According to rev-vdW-DF2, SiH3(NEt2) adsorbed on bare cubic TaN(100), distorted (adsorbed without dissociation, 0.65/nm²) (remark: the thin slab distorts; the surface is metastable, as it has a lower form; at best metastable, as a reacted form is lower in r2SCAN+rVV10) has a shortest bond from adsorbate Si to surface N of 1.76 Å.

According to rev-vdW-DF2, SiH4 adsorbed on bare β-Mo2N(001) (coverage 0.69 per nm², intact) (remark: the surface is metastable, as it has a lower form; at best metastable, as a reacted form is lower in r2SCAN+rVV10) has a shortest bond from adsorbate Si to surface N of 1.76 Å.

At the rev-vdW-DF2 level, SiH4 adsorbed at the bare (100) facet of ZrN (adsorbed without dissociation, 0.73/nm²) shows a shortest bond from adsorbate Si to surface N of 1.76 Å.

According to r²SCAN+rVV10, SiH3 on TiN(111) with surface NH groups at full coverage in the next nitrogen lattice positions (adsorbed without dissociation, 1.08/nm²) (remark: an idealized termination) has a shortest bond from adsorbate Si to surface N of 1.74 Å and a largest change in Si-H bond length on adsorption of 0.013 Å.

At the r²SCAN+rVV10 level, SiCl2 on beta-Si3N4 (0001) having 6.0 NH2/nm² plus 6.0 NH/nm² (adsorbed without dissociation, 0.67/nm²) (remark: at best metastable, as a reacted form is lower in r2SCAN+rVV10) shows a shortest bond from adsorbate Si to surface N of 1.93 Å and a largest change in Si-Cl bond length on adsorption of 0.101 Å.